According to r²SCAN, Ta5Nb5Ir2 [C2/m] has a volume-specific absorption cross-section σ_abs/V of a small sphere in H₂O (400–700 nm) of 12 μm²/μm³ and a volume-specific absorption cross-section σ_abs/V of a small sphere in H₂O (700–1350 nm) of 3.2 μm²/μm³.

At the r²SCAN level, monoclinic SrCu2 [C2/m] shows a Cu–Cu nearest-neighbor distance of 2.45 Å and a nearest-neighbour bond length d(Sr–Cu) of 3.03 Å.

According to r²SCAN, monoclinic Ba2Ti3Ir4O18 [P21/c] has a magnetization M of 0.00 Bohr magnetons per atom.

According to r²SCAN, orthorhombic Zr3ZnC [Cmcm] has a V/N of 17.8 Å3/atom.

According to r2SCAN+rVV10, orthorhombic RbMg2Cd2Sb3 [Pmmm] has a calculated direct gap E_g,dir with spin-orbit coupling included of 0.45 eV.

At the r²SCAN level, orthorhombic Y4InCBi [Cmcm] shows a reflection dip wavelength λ_dip of 520 nm and a reflectivity at the bottom of the spectral dip of 38 %.

According to r²SCAN, cubic MgPtBi [F-43m] has a mean Bader charge on magnesium atoms of 1.61 e, a mean Bader charge on platinum atoms of -1.75 e and a mean Bader charge on bismuth atoms of 0.14 e.

At the r²SCAN level, tetragonal Sc5TiCu4 [P4/mmm] shows a N_3d(E_F) of Sc in states/(eV·Sc atom) of 0.76, a N_3d(E_F) of Ti in states/(eV·Ti atom) of 0.93 and a N_3d(E_F) of Cu in states/(eV·Cu atom) of 0.097.

At the r²SCAN level, hexagonal CaPt2Al3 [P6/mmm] shows a volume-specific absorption cross-section σ_abs/V of a small sphere in H₂O (400–700 nm) of 29 μm²/μm³ and a volume-specific absorption cross-section σ_abs/V of a small sphere in H₂O (700–1350 nm) of 3.0 μm²/μm³.

At the r2SCAN + spin-orbit coupling level, tetragonal BiCu2AlSe4 [I-42m] shows a spin-orbit-induced spin splitting in the valence band of 8 meV, a VB spin-splitting coefficient α of 0.21 eV Å, a SOC-induced conduction-band spin splitting of 360 meV and a spin-splitting parameter α of the conduction band of 1.9 eV Å.

At the r2SCAN+U level, haradaite (SrVSi2O7) shows an average Bader volume of Sr of 16.4 Å^3, an average Bader volume of V of 8.1 Å^3, an average Bader volume of Si of 2.7 Å^3 and an average Bader volume of O of 15.2 Å^3.

According to r²SCAN, tetragonal Sc5Au4In [P4/mmm] has a bulk modulus K of 103 GPa.

At the r²SCAN level, Mo2RuAl [Immm] shows a V/N of 14.5 Å3/atom.

According to r²SCAN, tetragonal TiCo2Au [P4/mmm] has a Ti local moment of -0.71 μ_B and a Co local moment of 1.12 μ_B.

According to r²SCAN, tetragonal ScRhIn4Ga [P4/mmm] has an interband contribution to ε_2 at 3 eV of 14 and an interband contribution to ε_2 at 5 eV of 6.6.

At the r²SCAN level, rhombohedral Nb4VSn2 [R-3m] shows a magnetization M of 0.18 Bohr magnetons per atom.